Computed values

* amorphous InGaZnO4 cooled from the melt at 3 K/ps, In atom (neighbours O at 2.04, 2.07, 2.10, 2.24, 2.30 and 2.62 Å; nearest metal Ga at 2.95 Å; 3.1 Å from the defect) at interstitial H (charge +1; as a hydroxyl; nearest metals Ga at 2.5 Å, In at 2.7 Å, Ga at 2.9 Å, In at 3.1 Å and Zn at 3.1 Å): LAK ΔSCF on r2SCAN geometries (remark: not checked against measurements; a learned potential made the glass; without the cell's charged background, about 0.2 eV higher per unit of positive charge) core-level In 3d binding-energy shift (relative to its element's mean in the defect-free film) 0.11 eV
* zincblende indium phosphide in F-43m, P_i center, charge +3, atom: In with 4 P at 2.54 to 2.83 Å, 5.2 Å from the defect: HSE06 ΔSCF on r2SCAN geometries (remark: such values missed their lab check, which had only other elements; one k-point can split like atoms by about 0.3 eV; less sure, as charge may have moved towards the hole) core-level In 3d binding-energy shift (relative to the perfect crystal) 0.78 eV
* amorphous In-Ga-O with In:Ga = 1:1, In atom (neighbours O at 2.05, 2.14, 2.20 and 2.42 Å; H at 1.74 Å; nearest metal Ga at 3.24 Å; 1.74 Å from the defect) at an O vacancy with one H 2.1 Å away (charge -1; as H on metal; the missing O was bonded to 2 In and 1 Ga; the metals nearest to the vacant site are Ga at 1.6 Å, In at 2.0 Å, In at 2.2 Å, In at 3.7 Å and Ga at 3.7 Å): LAK ΔSCF on r2SCAN geometries (remark: not checked against measurements; a learned potential made the glass; it may ionize in a larger cell; metals trap two of the electrons, and in HSE06 such forms are almost never as stable as charge +1; without the cell's charged background, about 0.2 eV higher per unit of positive charge) core-level In 3d binding-energy shift (relative to its element's mean in the defect-free film) -0.16 eV
* In2O3 in the amorphous phase, In atom (neighbours O at 2.05, 2.07 and 2.10 Å; H at 1.75 Å; nearest metal In at 3.40 Å; 1.75 Å from the defect) at interstitial H (charge -1; as H on metal; nearest metals In at 1.7 Å, In at 2.2 Å, In at 2.6 Å, In at 2.8 Å and In at 2.9 Å): r2SCAN ΔSCF (remark: not checked against measurements; a learned potential made the glass; usually not the lowest form at this charge; without the cell's charged background, about 0.2 eV higher per unit of positive charge) core-level In 3d binding-energy shift (relative to its element's mean in the defect-free film) 0.10 eV
* a-InGaZnO (In:Ga:Zn = 5:1:3), nearest metal to an H on metal at an O vacancy holding one H (charge +1): LAK ΔSCF on r2SCAN geometries (remark: not checked against measurements; a learned potential made the glass; without the cell's charged background, about 0.2 eV higher per unit of positive charge; some sites aren't minima in HSE06; some sites include a lasting rearrangement of the glass) core-level In 3d binding-energy shift (relative to its element's mean in the defect-free film, mean over 7 sites where that is In) 0.26 eV, core-level In 3d binding-energy shift (relative to its element's mean in the defect-free film, lowest of 7 sites where that is In) -0.04 eV, core-level In 3d binding-energy shift (relative to its element's mean in the defect-free film, highest of 7 sites where that is In) 0.82 eV, core-level In 3d binding-energy shift (relative to its element's mean in the defect-free film, mean over the 4 sites where it's bonded to 5 O and 1 H) 0.19 eV
* amorphous In-Zn oxide (In:Zn = 5:1), In atom (neighbours O at 2.16, 2.17, 2.18, 2.19, 2.24 and 2.27 Å; nearest metal In at 3.01 Å), defect-free, quenched sample 3: LAK ΔSCF on r2SCAN geometries (remark: not checked against measurements; a learned potential made the glass) core-level In 3d binding-energy shift (relative to its element's mean in the defect-free film) -0.10 eV
* amorphous In-Ga-O with In:Ga = 2:1, In atom (with a share of the trapped electrons; neighbours O at 2.07, 2.19, 2.25, 2.29 and 2.43 Å; nearest metal In at 2.86 Å; 2.15 Å from the defect) at an O vacancy holding one H (charge -1; as H on metal; the missing O was bonded to 3 In and 1 Ga; nearest metals In at 1.9 Å, Ga at 2.1 Å, In at 2.1 Å, In at 2.6 Å and In at 3.3 Å): HSE06 ΔSCF on r2SCAN geometries (remark: not checked against measurements; a learned potential made the glass; the structure isn't a minimum in HSE06; it may ionize in a larger cell; metals trap two of the electrons, and in HSE06 such forms are almost never as stable as charge +1; without the cell's charged background, about 0.2 eV higher per unit of positive charge) core-level In 3d binding-energy shift (relative to its element's mean in the defect-free film) -0.65 eV
* a-InGaZnO (In:Ga:Zn = 3:1:2), In atom (neighbours O at 2.06, 2.06, 2.11, 2.22 and 2.25 Å; nearest metal Zn at 3.11 Å; 2.53 Å from the defect) at interstitial H (charge +1; as a hydroxyl; nearest metals Zn at 2.5 Å, In at 2.5 Å, In at 2.8 Å, In at 2.9 Å and Ga at 2.9 Å): r2SCAN ΔSCF (remark: not checked against measurements; a learned potential made the glass; without the cell's charged background, about 0.2 eV higher per unit of positive charge) core-level In 3d binding-energy shift (relative to its element's mean in the defect-free film) 0.58 eV
* amorphous In-Zn oxide (In:Zn = 2:1), In atom (with a share of the trapped electrons; neighbours O at 2.10, 2.15 and 2.17 Å; nearest metal In at 2.78 Å; 1.88 Å from the defect) at an O vacancy holding one H (charge -1; as H on metal; the missing O was bonded to 3 In; nearest metals In at 1.7 Å, In at 1.9 Å, In at 2.2 Å, In at 3.3 Å and In at 3.7 Å): HSE06 ΔSCF on r2SCAN geometries (remark: not checked against measurements; a learned potential made the glass; it may ionize in a larger cell; metals trap two of the electrons, and in HSE06 such forms are almost never as stable as charge +1; without the cell's charged background, about 0.2 eV higher per unit of positive charge) core-level In 3d binding-energy shift (relative to its element's mean in the defect-free film) -0.17 eV
* amorphous In-Zn-O with In:Zn = 1:5, In atom (with a share of the trapped electrons; neighbours O at 2.11, 2.21, 2.21 and 2.57 Å; nearest metal Zn at 2.55 Å; 3.24 Å from the defect) at interstitial H (charge -1; as a hydroxyl; nearest metals Zn at 2.4 Å, Zn at 2.4 Å, Zn at 2.7 Å, Zn at 2.7 Å and Zn at 3.0 Å): LAK ΔSCF on r2SCAN geometries (remark: not checked against measurements; a learned potential made the glass; it may ionize in a larger cell; metals trap two of the electrons, and in HSE06 such forms are almost never as stable as charge +1; includes a lasting rearrangement of the glass; without the cell's charged background, about 0.2 eV higher per unit of positive charge) core-level In 3d binding-energy shift (relative to its element's mean in the defect-free film) -0.34 eV
* a-InGaZnO (In:Ga:Zn = 1:2:1), In atom (with a share of the trapped electrons; neighbours O at 2.12 and 2.40 Å; nearest metal Zn at 3.06 Å; 2.96 Å from the defect) at interstitial H (charge -1; as a hydroxyl; nearest metals Ga at 2.4 Å, Zn at 2.6 Å, In at 3.0 Å, Ga at 3.1 Å and Ga at 3.5 Å): LAK ΔSCF on r2SCAN geometries (remark: not checked against measurements; a learned potential made the glass; it may ionize in a larger cell; metals trap two of the electrons, and in HSE06 such forms are almost never as stable as charge +1; without the cell's charged background, about 0.2 eV higher per unit of positive charge) core-level In 3d binding-energy shift (relative to its element's mean in the defect-free film) -0.66 eV
* amorphous In-Zn oxide (In:Zn = 1:1), In atom (neighbours O at 2.13, 2.14, 2.19, 2.23 and 2.29 Å; H at 1.95 Å; nearest metal Zn at 3.12 Å; 1.94 Å from the defect) at an O vacancy holding two H (charge 0; as two H on metals; the missing O was bonded to 3 In; nearest metals In at 1.9 Å, In at 2.3 Å, In at 2.4 Å, Zn at 3.2 Å and Zn at 3.3 Å): LAK ΔSCF on r2SCAN geometries (remark: not checked against measurements; a learned potential made the glass; includes a lasting rearrangement of the glass) core-level In 3d binding-energy shift (relative to its element's mean in the defect-free film) -0.11 eV
* a-InGaZnO (In:Ga:Zn = 4:1:1), In atom (with a share of the trapped electrons; neighbours O at 2.16, 2.18, 2.19 and 2.27 Å; nearest metal In at 2.83 Å; 2.3 Å from the defect) at an O vacancy holding one H (charge -1; as H on metal; the missing O was bonded to 3 In and 1 Zn; nearest metals In at 1.9 Å, Zn at 2.2 Å, In at 2.3 Å, In at 2.5 Å and Ga at 3.2 Å): LAK ΔSCF on r2SCAN geometries (remark: not checked against measurements; a learned potential made the glass; it may ionize in a larger cell; metals trap two of the electrons, and in HSE06 such forms are almost never as stable as charge +1; without the cell's charged background, about 0.2 eV higher per unit of positive charge) core-level In 3d binding-energy shift (relative to its element's mean in the defect-free film) -0.64 eV
* a-InGaZnO (In:Ga:Zn = 1:4:1), In atom (neighbours O at 2.04, 2.15, 2.17, 2.19, 2.22 and 2.35 Å; nearest metal Ga at 2.99 Å), undefected host, quenched structure no. 6: r2SCAN ΔSCF (remark: not checked against measurements; a learned potential made the glass) core-level In 3d binding-energy shift (relative to its element's mean in the defect-free film) -0.36 eV
* a-InGaZnO (In:Ga:Zn = 10:1:1), In atom (with a share of the trapped electrons; neighbours O at 2.08, 2.11, 2.14 and 2.30 Å; nearest metal In at 2.86 Å; 1.54 Å from the defect) at an O vacancy (charge 0; the missing O was bonded to 4 In; nearest metals In at 1.5 Å, In at 1.9 Å, In at 2.4 Å, In at 2.6 Å and In at 3.7 Å): HSE06 ΔSCF on r2SCAN geometries (remark: not checked against measurements; a learned potential made the glass; includes a lasting rearrangement of the glass) core-level In 3d binding-energy shift (relative to its element's mean in the defect-free film) -0.31 eV
* amorphous In-Zn-O with In:Zn = 1:2, In atom (with a share of the trapped electrons; neighbours O at 2.16, 2.20, 2.21 and 2.39 Å; nearest metal Zn at 2.83 Å; 1.82 Å from the defect) at an O vacancy with one H 2.4 Å away (charge -1; as H on metal; the missing O was bonded to 2 In and 2 Zn; the metals nearest to the vacant site are In at 1.8 Å, Zn at 2.2 Å, In at 2.4 Å, Zn at 2.4 Å and Zn at 3.5 Å): HSE06 ΔSCF on r2SCAN geometries (remark: not checked against measurements; a learned potential made the glass; it may ionize in a larger cell; metals trap two of the electrons, and in HSE06 such forms are almost never as stable as charge +1; without the cell's charged background, about 0.2 eV higher per unit of positive charge) core-level In 3d binding-energy shift (relative to its element's mean in the defect-free film) -0.89 eV
* amorphous In-Ga-O with In:Ga = 1:5, In atom (neighbours O at 2.07, 2.09, 2.16, 2.26, 2.27 and 2.36 Å; nearest metal Ga at 2.91 Å), undefected host, quenched structure no. 3: r2SCAN ΔSCF (remark: not checked against measurements; a learned potential made the glass) core-level In 3d binding-energy shift (relative to its element's mean in the defect-free film) -0.12 eV
* amorphous SiO2 on amorphous InGaZnO4, In atom (bonded to 4 O at 2.12 to 2.16 Å and 1 S at 2.48 Å; bonded to the added S; 0.8 Å into the amorphous InGaZnO4 from the interface) at an O vacancy with added S (charge 0; 1.5 Å into the amorphous InGaZnO4 from the interface) in a stack: r2SCAN ΔSCF on HSE06 geometries (remark: atoms' shifts narrowly missed their lab check; one small model of the interface) core-level In 3d binding-energy shift (relative to the same atom without the defect) 0.08 eV
* a-InGaZnO (In:Ga:Zn = 2:1:2), metal atom (of those within 4 Å) whose 1s level changes most at interstitial H (charge +1): HSE06 ΔSCF on r2SCAN geometries (remark: not checked against measurements; a learned potential made the glass; without the cell's charged background, about 0.2 eV higher per unit of positive charge; some sites include a lasting rearrangement of the glass) core-level In 3d binding-energy shift (relative to its element's mean in the defect-free film, mean over 12 sites where that is In) 0.31 eV, core-level In 3d binding-energy shift (relative to its element's mean in the defect-free film, lowest of 12 sites where that is In) -0.12 eV, core-level In 3d binding-energy shift (relative to its element's mean in the defect-free film, highest of 12 sites where that is In) 0.69 eV, core-level In 3d binding-energy shift (relative to its element's mean in the defect-free film, mean over the 6 sites where it's bonded to 5 O) 0.40 eV, core-level In 3d binding-energy shift (relative to its element's mean in the defect-free film, mean over the 5 sites where it's bonded to 6 O) 0.13 eV
* amorphous In-Ga-O with In:Ga = 3:1, In atom (neighbours O at 2.07, 2.09, 2.11 and 2.12 Å; nearest metal In at 3.11 Å; 2.48 Å from the defect) at an O vacancy (charge +2; the missing O was bonded to 3 In; nearest metals In at 2.5 Å, In at 2.6 Å, In at 2.9 Å, Ga at 3.1 Å and In at 3.2 Å): r2SCAN ΔSCF (remark: not checked against measurements; a learned potential made the glass; includes a lasting rearrangement of the glass; without the cell's charged background, about 0.2 eV higher per unit of positive charge) core-level In 3d binding-energy shift (relative to its element's mean in the defect-free film) 0.73 eV
* a-HfO2 on a-InGa3Zn2O8, In atom (bonded to 5 O at 2.05 to 2.26 Å; 2.3 Å from the defect's centre; 1.3 Å into the amorphous InGa3Zn2O8 from the interface) at an O vacancy with added 2 F (charge 0; 0.3 Å into the amorphous HfO2 from the interface) in a stack: PBEsol ΔSCF on HSE06 geometries (remark: atoms' shifts narrowly missed their lab check; one small model of the interface) core-level In 3d binding-energy shift (relative to the same atom without the defect) 0.17 eV, initial-state part of the In 3d shift (relative to the same atom without the defect) 0.13 eV, final-state (screening) part of the In 3d shift (relative to the same atom without the defect) 0.04 eV
* a-HfO2 on a-In3GaZn2O8, In atom (bonded to 5 O at 2.00 to 2.28 Å; 3.6 Å from the defect's centre; 2.9 Å into the amorphous In3GaZn2O8 from the interface) at N on O's site with added H (charge +5; spin moment 1 μB; 1.8 Å into the amorphous In3GaZn2O8 from the interface) in a stack: r2SCAN ΔSCF on HSE06 geometries (remark: atoms' shifts narrowly missed their lab check; one small model of the interface; the mean of any spin-split line; includes a wider rearrangement of the stack; atoms move off their sites) core-level In 3d binding-energy shift (relative to the mean line inside the amorphous In3GaZn2O8 without the defect) 0.66 eV
* a-InGaZnO (In:Ga:Zn = 3:2:1), In atom (with a share of the trapped electrons; neighbours O at 2.16, 2.21 and 2.48 Å; nearest metal In at 2.97 Å; 3.63 Å from the defect) at an O vacancy holding one H (charge -1; as H on metal; the missing O was bonded to 1 In, 2 Ga and 1 Zn; nearest metals Ga at 1.8 Å, Ga at 2.2 Å, In at 2.5 Å, Ga at 3.0 Å and Zn at 3.2 Å): LAK ΔSCF on r2SCAN geometries (remark: not checked against measurements; a learned potential made the glass; it may ionize in a larger cell; metals trap two of the electrons, and in HSE06 such forms are almost never as stable as charge +1; includes a lasting rearrangement of the glass; without the cell's charged background, about 0.2 eV higher per unit of positive charge) core-level In 3d binding-energy shift (relative to its element's mean in the defect-free film) -0.06 eV
* a-InGaZnO (In:Ga:Zn = 5:1:6), In atom (neighbours O at 2.05, 2.08, 2.12, 2.18 and 2.21 Å; nearest metal In at 3.03 Å; 2.67 Å from the defect) at interstitial H (charge +1; as a hydroxyl; nearest metals In at 2.6 Å, In at 2.7 Å, In at 2.7 Å, Zn at 2.9 Å and Ga at 2.9 Å): LAK ΔSCF on r2SCAN geometries (remark: not checked against measurements; a learned potential made the glass; includes a lasting rearrangement of the glass; without the cell's charged background, about 0.2 eV higher per unit of positive charge) core-level In 3d binding-energy shift (relative to its element's mean in the defect-free film) -0.06 eV
* a-InGaZnO (In:Ga:Zn = 3:1:1), In atom (with a share of the trapped electrons; neighbours O at 2.03, 2.10 and 2.21 Å; nearest metal In at 2.71 Å; 3.85 Å from the defect) at interstitial H (charge -1; as a hydroxyl; nearest metals Zn at 2.4 Å, Zn at 2.7 Å, In at 2.7 Å, In at 2.9 Å and In at 2.9 Å): LAK ΔSCF on r2SCAN geometries (remark: not checked against measurements; a learned potential made the glass; metals trap two of the electrons, and in HSE06 such forms are almost never as stable as charge +1; includes a lasting rearrangement of the glass; without the cell's charged background, about 0.2 eV higher per unit of positive charge) core-level In 3d binding-energy shift (relative to its element's mean in the defect-free film) -0.31 eV
* amorphous In-Ga-Zn oxide (In:Ga:Zn = 2:1:3), In atom (with a share of the trapped electrons; neighbours O at 2.10, 2.16, 2.18 and 2.20 Å; nearest metal Zn at 3.10 Å; 1.94 Å from the defect) at an O vacancy (charge 0; the missing O was bonded to 3 In and 1 Zn; nearest metals Zn at 1.9 Å, In at 1.9 Å, In at 2.1 Å, In at 2.3 Å and Ga at 3.3 Å): r2SCAN ΔSCF (remark: not checked against measurements; a learned potential made the glass) core-level In 3d binding-energy shift (relative to its element's mean in the defect-free film) -0.35 eV